| Formula | Symmetry | System | Functional | Largest spin moment on one atom [μB] |
|---|---|---|---|---|
| UTi2O6 | C2/m | (110) surface, 10.3 Å film | DFT (PBEsol) | 1.454 |